crystal  space group  system  theory  remark  result
In2Au5Sb2 (11-20)  P-3m1  6.1 Å film  PBEsol  doubtful: the cell's symmetry or starting geometry may have kept it from a lower structure  vacuum work function 4.70 eV
Mo2AsP  P-6m2  W substituting for Mo, 1 in 18  PBEsol  -  substitution energy 0.58 eV
TaMo3S7Te  P3m1  As substituting for S (site 1 of 7), 1 in 28  rVV10  -  average DOS within approximately ±0.4 eV of the Fermi level 0.264 states/eV per atom
MgI2  P3m1  point defect Se_I (site 3 of 6), 1 in 24  LDA  -  net spin magnetic moment per cell 1.001 μB; highest spin moment of any atom 0.376 μB
In3Pt2RhLa3 (10-10)  P-62m  19.9 Å film  PBEsol  -  surface formation energy 1.21 J m-2
Sn3Pt2RhLa3 (10-10)  P-62m  19.7 Å film  r2SCAN  -  vacuum work function 2.70 eV
HfSr2S4 (100)  Pbam  14.6 Å film  HSE06  -  electron affinity (EA) 3.23 eV
Ca6SeTe5  C2/m  point defect Bi_Te (site 1 of 3), 1 in 20  r2SCAN  -  substitution energy 2.89 eV
CsNa2H3  Immm  (100) surface, 8.2 Å film  SevenNet-l3i5 (machine-learned potential)  -  surface formation energy 0.25 J m-2
Cu3InTiSe4  P-43m  -  PBEsol  -  Δn (n_e − n_o) 0.000
Al3Ga3PAs5  Pm  point defect V_Al^0 (site 1 of 3), 24-atom cell  r2SCAN  -  avg. 1NN radial relaxation around the defect (+ outward, − inward) -0.086 angstrom; maximum host-atom displacement 0.131 angstrom
PdCr2Te6  P-31m  freestanding sheet, 2 layers  PBEsol+DMFT  -  largest screened d-shell local moment in the paramagnetic phase 3.186 μB; largest instantaneous d-shell magnetic moment 3.431 μB
Y8Ca (110)  I4/mmm  7.5 Å film  LDA  -  average DOS within approximately ±0.2 eV of the Fermi level 2.294 states/eV per atom
Zn3Au3Ca (0001)  P6_3/m  8.4 Å film  r2SCAN  -  theoretical energy band gap 0.00 eV
Ti3Nb3GeSi2  P-62m  -  r2SCAN  -  unit-cell parameter a 6.848 angstrom; c-axis length 3.558 angstrom; density 6.333 g/cm^3; average distance from each atom to its closest neighbor 2.594 angstrom; average bond length from Nb to its 11 closest atoms 2.882 angstrom
Hf3CaN4  P6_3/mmc  point defect Hf_i^0, 48-atom cell, from the pure elements  SevenNet-l3i5 (machine-learned potential)  -  formation energy 7.73 eV